crystal	symmetry	case	method	remark	integrated spin magnetization in the atom's Voronoi volume [electrons]
4H-SiC	P63mc	Ca on Si's site, 4H polytype, charge -1, spin 1/2, on the quasi-cubic site of Si, about Cs symmetry, nucleus: Si with 4 C at 1.86 to 1.90 Å, 1.86 Å from the atom with the most spin, mean of 3 alike	PBEsol on HSE06 geometries	-	0.007
m-zirconium dioxide	-	F–Ga complex (F(O)–Ga(Zr)), charge +1, spin 1/2, on the O site with 3 Zr at a mean 2.09 Å, about C1 symmetry, nucleus: Ga with 5 O at 1.90 to 2.12 Å, part of the defect, 2.12 Å from the atom with the most spin	DD-PBE0 on HSE06 geometries	a lower, rearranged state exists	-0.008
HfO2	Pca21	C on O's site next to Sc on Hf's site, charge 0, spin 1/2, on the O site with 3 Hf at a mean 2.10 Å, about C1 symmetry, nucleus: Hf with 6 O at 2.08 to 2.31 Å and 1 C at 2.35 Å, 2.35 Å from the atom with the most spin	DD-PBE0 on HSE06 geometries	this charge is never the stable one; the electron may be partly the host's own	0.059
silicon-I	-	In–Te complex (In(Si)–Te(Si)), charge 0, spin 1/2, about C3v symmetry, nucleus: Si with 4 Si at 2.36 Å, 4.27 Å from the atom with the most spin, mean of 3 alike	r²SCAN on HSE06 geometries	the cell is far too small for this state	0.003
HfZrO4	Pc	Sc on Hf's site next to Y on Zr's site, polar orthorhombic phase, Hf and Zr in alternate (001) planes, charge -1, spin 1/2, about C1 symmetry, nucleus: O with 1 Hf at 2.04 Å, 1 Sc at 2.16 Å and 1 Zr at 2.16 Å, 2.73 Å from the atom with the most spin	r²SCAN on HSE06 geometries	this charge is never the stable one	0.064